First-principles data

When the reaction Hf(MeCp)2Me(OMe) → Hf(MeCp)2(OMe)* + Me* (Hf(MeCp)2Me(OMe) = methoxo(methyl)bis(methylcyclopentadienyl)hafnium) at a full inhibitor layer of aniline (bound by aniline → C6H6N* + ½ H2; 2.7 per nm²), less one molecule per cell, on clean (110) facet of W (1.48 nm² supercell, gas pressure 10 Pa) is calculated with transition-state theory on r²SCAN+rVV10 (remark: not checked against measurements; a lower path may exist; a product has no bond to the surface, and might desorb; an unconfirmed saddle; the product can fall back, so it assumes a further step that takes 1 s; with estimated vibrations), the log10 of the net rate per site in s⁻¹ at 150 °C, for this reaction in the absence of competing ones is -5.5, the log10 of the net rate per site in s⁻¹ at 250 °C, for this reaction in the absence of competing ones is -7.8 and the log10 of the net rate per site in s⁻¹ at 350 °C, for this reaction in the absence of competing ones is -9.3.
We ran transition-state theory on r²SCAN+rVV10 on the reaction SiMe2(nOct)(NMe2) → SiMe2(nOct)* + NMe2* (SiMe2(nOct)(NMe2) = (dimethylamino)dimethyl(octyl)silane) on clean TiN(100) (1.78 nm² supercell, gas pressure 10 Pa) (remark: this method missed its lab check on sticking probabilities; crowded by its periodic images; the product can fall back, so it assumes a further step that takes 1 s; with estimated vibrations) and found that its log10 of the net rate per site in s⁻¹ at 150 °C, for this reaction in the absence of competing ones is -6.7, its log10 of the net rate per site in s⁻¹ at 250 °C, for this reaction in the absence of competing ones is -5.4, its log10 of the net rate per site in s⁻¹ at 350 °C, for this reaction in the absence of competing ones is -6.8 and its log10 of the net rate per site in s⁻¹ at 450 °C, for this reaction in the absence of competing ones is -8.1.
We ran transition-state theory on rev-vdW-DF2//r²SCAN+rVV10 on the reaction MeSO3H → CH3O3S* + H* (by C-H scission; MeSO3H = methanesulfonic acid) on bare Ru(0001) (1.01 nm² cell, gas at 10 Pa) (remark: this method missed its lab check on sticking probabilities; a lower, reacted state exists; assumes that the H is carried off; with estimated vibrations) and found that its log10 of the net rate per site in s⁻¹ at 150 °C, for this reaction in the absence of competing ones is 3.5, its log10 of the net rate per site in s⁻¹ at 250 °C, for this reaction in the absence of competing ones is 2.8, its log10 of the net rate per site in s⁻¹ at 350 °C, for this reaction in the absence of competing ones is 2.3 and its log10 of the net rate per site in s⁻¹ at 450 °C, for this reaction in the absence of competing ones is 2.0.
When the reaction Si(OH)(OtBu)3 → Si(OtBu)3* + OH* (Si(OH)(OtBu)3 = tris(tert-butoxy)(hydroxy)silane) at a full inhibitor layer of aniline (bound by aniline → C6H6N* + ½ H2; 2.6 per nm²) on bare Mo(110) (1.54 nm² cell, gas at 10 Pa) is calculated with transition-state theory on r²SCAN+rVV10 (remark: not checked against measurements; a product has no bond to the surface, and might desorb; an unconfirmed saddle; other bonds change too; the inhibitors move aside, over an unknown barrier; with estimated vibrations), the log10 of the net rate per site in s⁻¹ at 150 °C, for this reaction in the absence of competing ones is -30.5, the log10 of the net rate per site in s⁻¹ at 250 °C, for this reaction in the absence of competing ones is -25.4 and the log10 of the net rate per site in s⁻¹ at 350 °C, for this reaction in the absence of competing ones is -21.9.
We ran transition-state theory on optB88-vdW//r²SCAN+rVV10 on the reaction Hf(OiPr)4 → Hf(OiPr)3* + OiPr* (Hf(OiPr)4 = tetraisopropoxohafnium) at a full inhibitor layer of acetic acid (bound by AcOH → C2H3O2* + ½ H2; 6.7 per nm²), less one molecule per cell, on clean (111) facet of Cu (1.48 nm² supercell, gas pressure 10 Pa) (remark: not checked against measurements; the inhibitors move aside, over an unknown barrier; the product can fall back, so it assumes a further step that takes 1 s; with estimated vibrations) and found that its log10 of the net rate per site in s⁻¹ at 150 °C, for this reaction in the absence of competing ones is -14.6, its log10 of the net rate per site in s⁻¹ at 250 °C, for this reaction in the absence of competing ones is -14.8 and its log10 of the net rate per site in s⁻¹ at 350 °C, for this reaction in the absence of competing ones is -14.9.
We ran transition-state theory on r²SCAN+rVV10 on the reaction Hf(OiPr)4 → C12H27HfO4* + H* (by C-H scission; Hf(OiPr)4 = tetraisopropoxohafnium) on clean (111) facet of Pt (1.67 nm² supercell, gas pressure 10 Pa) (remark: this method missed its lab check on sticking probabilities; its electronic state is in doubt) and found that its log10 of the net rate per site in s⁻¹ at 150 °C, for this reaction in the absence of competing ones is 4.1, its log10 of the net rate per site in s⁻¹ at 250 °C, for this reaction in the absence of competing ones is 4.1, its log10 of the net rate per site in s⁻¹ at 350 °C, for this reaction in the absence of competing ones is 4.0 and its log10 of the net rate per site in s⁻¹ at 450 °C, for this reaction in the absence of competing ones is 4.0.
We ran transition-state theory on HSE06-D3(BJ)//r²SCAN+rVV10 on the reaction MoO2Cl2 → MoO2Cl* + Cl* at a full inhibitor layer of acetylacetone (enol) (bound by Hacac + OH* → C5H7O2* + H2O; 3.3 per nm²), less one molecule per cell, on a-HfO2 (6.7 OH/nm²) (1.19 nm² supercell, gas pressure 10 Pa) (remark: not checked against measurements; from a constrained structure, not a true saddle; one patch of a glass that a learned potential made; the inhibitors move aside, over an unknown barrier; the product can fall back, so it assumes a further step that takes 1 s; the top may be a constrained point on the way into the layer; the top of the way in, as none of the reaction's own was located; with estimated vibrations) and found that its log10 of the net rate per site in s⁻¹ at 250 °C, for this reaction in the absence of competing ones is -0.3.
We ran transition-state theory on rev-vdW-DF2//r²SCAN+rVV10 on the reaction MoOCl4 → MoOCl3* + Cl* (opening one of the surface's Si-Si bonds) on Si(110), with one H on each top Si atom (1.25 nm² cell, gas at 10 Pa) (remark: this method missed its lab check on sticking probabilities; a higher saddle may lie on the way; a spin crossing wasn't calculated; a structure isn't fully relaxed; an approximate top, which may be no true saddle; an electron probably moves on adsorption; its electronic state is in doubt; the path runs on past a lower product; the product can fall back, so it assumes a further step that takes 1 s) and found that its log10 of the net rate per site in s⁻¹ at 150 °C, for this reaction in the absence of competing ones is -18.6, its log10 of the net rate per site in s⁻¹ at 250 °C, for this reaction in the absence of competing ones is -17.5, its log10 of the net rate per site in s⁻¹ at 350 °C, for this reaction in the absence of competing ones is -16.7 and its log10 of the net rate per site in s⁻¹ at 450 °C, for this reaction in the absence of competing ones is -16.1.
When the reaction Mo(cht)(CO)2* + H2 → Mo(cht)(CO)2(H2) (which leaves the surface) on β-Si3N4(0001) with 6.0 OH and 6.0 NH per nm², carrying the product of Mo(cht)(CO)3 → Mo(cht)(CO)2* + CO (1.50 nm² supercell, gas pressure 10 Pa) is calculated with transition-state theory on r²SCAN+rVV10 (remark: not checked against measurements; the precursor's own reaction is doubtful; the slab has a lower form), the log10 of the net rate per site in s⁻¹ at 150 °C, for this reaction in the absence of competing ones is -3.9, the log10 of the net rate per site in s⁻¹ at 250 °C, for this reaction in the absence of competing ones is -2.4, the log10 of the net rate per site in s⁻¹ at 350 °C, for this reaction in the absence of competing ones is -1.4 and the log10 of the net rate per site in s⁻¹ at 450 °C, for this reaction in the absence of competing ones is -0.7.
When the reaction [C4H9S]* + HfCl4 → Cl* + [C4H9S]HfCl3 at a full inhibitor layer of butanethiol (bound by BuSH + OH* → C4H9S* + H2O; 5.7 per nm²), less one molecule per cell, on wz-CoO(0001) with 5.7 bridging OH nm⁻², as a model of the native oxide on cobalt (1.40 nm² supercell, gas pressure 10 Pa) is calculated with transition-state theory on rev-vdW-DF2//r²SCAN+rVV10 (remark: not checked against measurements; from a constrained structure, not a true saddle; the constraint may raise the top; the products lie above the transition state; this method nearly closes the oxide's gap; with estimated vibrations), the log10 of the net rate per site in s⁻¹ at 150 °C, for this reaction in the absence of competing ones is -10.4, the log10 of the net rate per site in s⁻¹ at 250 °C, for this reaction in the absence of competing ones is -8.6 and the log10 of the net rate per site in s⁻¹ at 350 °C, for this reaction in the absence of competing ones is -7.4.
When the reaction [C4H12NSi]* + Ru(tmm)(CO)3 → [C4H12NSi]Ru(tmm)(CO)2* + CO (Ru(tmm)(CO)3 = tricarbonyl(trimethylenemethane)ruthenium) at a full inhibitor layer of bis(dimethylamino)dimethylsilane (bound by SiMe2(NMe2)2 + H* → SiC4H12N* + C2H7N; 2.0 per nm²), less one molecule per cell, on a-MoO3 surface (4.1 OH nm⁻²) representing the native oxide of molybdenum (1.46 nm² supercell, gas pressure 10 Pa) is calculated with transition-state theory on HSE06-D3(BJ)//r²SCAN+rVV10 (remark: not checked against measurements; from a constrained structure, not a true saddle; its electronic state is in doubt; one patch of a glass that a learned potential made; with estimated vibrations), the log10 of the net rate per site in s⁻¹ at 150 °C, for this reaction in the absence of competing ones is -11.0, the log10 of the net rate per site in s⁻¹ at 250 °C, for this reaction in the absence of competing ones is -9.2 and the log10 of the net rate per site in s⁻¹ at 350 °C, for this reaction in the absence of competing ones is -7.9.
We ran transition-state theory on HSE06-D3(BJ)//r²SCAN+rVV10 on the reaction Cl* + Hf(NEtMe)4 → NEtMe* + HfCl(NEtMe)3 (Hf(NEtMe)4 = tetrakis(ethylmethylamido)hafnium) on Cl-terminated α-cristobalite SiO2(101) (4.9 Cl/nm²) (1.63 nm² supercell, gas pressure 10 Pa) (remark: r2SCAN+rVV10 missed its lab check on sticking probabilities; a lower path may exist) and found that its log10 of the net rate per site in s⁻¹ at 150 °C, for this reaction in the absence of competing ones is -8.1, its log10 of the net rate per site in s⁻¹ at 250 °C, for this reaction in the absence of competing ones is -7.4, its log10 of the net rate per site in s⁻¹ at 350 °C, for this reaction in the absence of competing ones is -6.9 and its log10 of the net rate per site in s⁻¹ at 450 °C, for this reaction in the absence of competing ones is -6.6.
When the reaction [C4H9S]* + Hf(NMe2)4 → NMe2* + [C4H9S]Hf(NMe2)3 (Hf(NMe2)4 = tetrakis(dimethylamido)hafnium) at a full inhibitor layer of butanethiol (bound by BuSH → C4H9S* + ½ H2; 6.5 per nm²), less one molecule per cell, on clean NiAl(110) (0.92 nm² supercell, gas pressure 10 Pa) is calculated with transition-state theory on rev-vdW-DF2//r²SCAN+rVV10 (remark: not checked against measurements; a lower path may exist; a surface atom is drawn up, over an unknown barrier; an inhibitor lifts off the surface, over an unknown barrier; from a constrained structure, not a true saddle; the final products' energy is unknown; the reference layer relaxed to a lower form; with estimated vibrations), the log10 of the net rate per site in s⁻¹ at 150 °C, for this reaction in the absence of competing ones is -34.5, the log10 of the net rate per site in s⁻¹ at 250 °C, for this reaction in the absence of competing ones is -29.2 and the log10 of the net rate per site in s⁻¹ at 350 °C, for this reaction in the absence of competing ones is -25.6.
We ran transition-state theory on ωB97M-V//r²SCAN+rVV10 on the reaction O-[C4H11Si]* + MoO2Cl2 → O-MoOCl2(O[C4H11Si])* at a full inhibitor layer of butylsilane (bound by SiH3(nBu) + H* → SiC4H11* + H2; 2.7 per nm²) on a-Al2O3 (7.2 OH/nm²) (1.11 nm² supercell, gas pressure 10 Pa) (remark: not checked against measurements; from a constrained structure, not a true saddle; one patch of a glass that a learned potential made; the product can fall back, so it assumes a further step that takes 1 s; the slab has a lower form; with estimated vibrations) and found that its log10 of the net rate per site in s⁻¹ at 250 °C, for this reaction in the absence of competing ones is -4.4, its log10 of the net rate per site in s⁻¹ at 400 °C, for this reaction in the absence of competing ones is -6.6 and its log10 of the net rate per site in s⁻¹ at 550 °C, for this reaction in the absence of competing ones is -8.0.
When the reaction N-H* + Mo(PhEt)2 → N-Mo(PhEt)(PhEt·H)* (Mo(PhEt)2 = bis(ethylbenzene)molybdenum) on a-Si2N2O with NH2, OH and NH surface densities of 1.7, 3.4 and 3.4 nm⁻² (1.18 nm² supercell, gas pressure 10 Pa) is calculated with transition-state theory on rev-vdW-DF2//r²SCAN+rVV10 (remark: this method missed its lab check on sticking probabilities; a lower path may exist; crowded by its periodic images; its edge-sharing tetrahedra may be unusually reactive; one patch of a glass that a learned potential made; the product can fall back, so it assumes a further step that takes 1 s; the slab has a lower form; with estimated vibrations), the log10 of the net rate per site in s⁻¹ at 150 °C, for this reaction in the absence of competing ones is -26.0, the log10 of the net rate per site in s⁻¹ at 250 °C, for this reaction in the absence of competing ones is -23.9, the log10 of the net rate per site in s⁻¹ at 350 °C, for this reaction in the absence of competing ones is -22.5 and the log10 of the net rate per site in s⁻¹ at 450 °C, for this reaction in the absence of competing ones is -21.4.
We ran transition-state theory on rev-vdW-DF2//r²SCAN+rVV10 on the reaction HfCp2Cl2 → Hf(C5H5)2Cl* + Cl* (HfCp2Cl2 = dichlorobis(cyclopentadienyl)hafnium) on disordered RuO2 layer on Ru(0001), with 3.8 OH per nm² (a model of ruthenium's native oxide) (1.57 nm² cell, gas at 10 Pa) (remark: this method missed its lab check on sticking probabilities; includes a rearrangement of the surface; its electronic state is in doubt; no saddle was found; one patch of a glass that a learned potential made; the product can fall back, so it assumes a further step that takes 1 s) and found that its log10 of the net rate per site in s⁻¹ at 150 °C, for this reaction in the absence of competing ones is -0.3, its log10 of the net rate per site in s⁻¹ at 250 °C, for this reaction in the absence of competing ones is -3.1, its log10 of the net rate per site in s⁻¹ at 350 °C, for this reaction in the absence of competing ones is -4.9 and its log10 of the net rate per site in s⁻¹ at 450 °C, for this reaction in the absence of competing ones is -6.2.
We ran transition-state theory on HSE06-D3(BJ)//r²SCAN+rVV10 on the reaction Hf(NMe2)4 → Hf(NMe2)3* + NMe2* (Hf(NMe2)4 = tetrakis(dimethylamido)hafnium) at a full inhibitor layer of aniline (bound by aniline + OH* → C6H6N* + H2O; 4.9 per nm²) on hydroxylated (0001) surface of wurtzite ZnO with 5.6 bridging OH groups per nm² (1.44 nm² supercell, gas pressure 10 Pa) (remark: not checked against measurements; from a constrained structure, not a true saddle; the final products' energy is unknown; the polar slab has an unscreened field; with estimated vibrations) and found that its log10 of the net rate per site in s⁻¹ at 150 °C, for this reaction in the absence of competing ones is -95.9, its log10 of the net rate per site in s⁻¹ at 250 °C, for this reaction in the absence of competing ones is -79.0 and its log10 of the net rate per site in s⁻¹ at 350 °C, for this reaction in the absence of competing ones is -67.6.